Calculated properties

According to PBE, cubic perovskite SrFeO<sub>3</sub> [No. 221] (moments aligned ferromagnetically) has an enthalpy of formation of -2.00 eV per atom.
At the PBEsol level, SrYPd<sub>4</sub>C<sub>4</sub> [No. 22] shows an enthalpy of formation of 0.44 eV per atom.
At the PBEsol level, Cd<sub>3</sub>Hg<sub>3</sub>S<sub>5</sub>Se [No. 156] (-1% biaxial strain parallel to (0001)) shows a calculated energy gap of 0.00 eV.
According to PBE, TiSiC<sub>2</sub> [No. 186] has a calculated energy gap of 1.07 eV.
According to LDA, ScAlN<sub>2</sub> [No. 156] (keeping the GaAlN<sub>2</sub> lattice) has a calculated smallest valence-to-conduction band gap at the same k-point of 2.731 eV.
According to r2SCAN+rVV10, Pb<sub>3</sub>ZrTi<sub>2</sub>O<sub>9</sub> [No. 65] (pressure: 2 GPa) has an electron band mass of 0.74 m0.
At the PBE level, TaNbO<sub>4</sub> [No. 65] (remark: without LO-TO splitting) shows a highest-frequency Γ mode without LO–TO splitting of 612 cm^-1.
According to r2SCAN, hexagonal WO<sub>3</sub> [No. 191] (remark: doubtful: it includes the strain energy of another functional's geometry) has an energy relative to the P4/nmm phase of 35.84 meV/atom.
According to PBE, AlInGa2Zn2O8 [Pm] has a calculated energy gap of 1.56 eV.
According to PBEsol, SnSi<sub>3</sub> [No. 115] (remark: doubtful: the gap is so narrow that the bands may be crossed or inverted) has a calculated smallest valence-to-conduction band gap at the same k-point of 0.407 eV.
At the PBE+U level, NaCoAsO<sub>4</sub> [No. 148] shows a magnetic moment of 0.43 μ_B/atom.
At the PET-MAD-S 1.6 (machine-learned potential) level, ZrTi<sub>3</sub>Ge<sub>4</sub>Si<sub>4</sub> [No. 5] (-1% [001] uniaxial strain) shows an atomic volume of 15.5 A^3/atom.
At the PBEsol level, GeC [No. 225] (keeping the SiC lattice) shows a second-order elastic constant C<sub>44</sub> of 258.9 GPa.
According to PBEsol, Hf<sub>3</sub>VO<sub>8</sub> [No. 47] has an atomic volume of 10.1 A^3/atom.
According to PET-OMAD-S (machine-learned potential), Sn3C2Ge [P3m1] (at 12 GPa) has an atomic volume of 17.3 A^3/atom.
At the PET-OMat-S (machine-learned potential) level, LaInN<sub>2</sub> [No. 123] shows an atomic volume of 16.3 A^3/atom.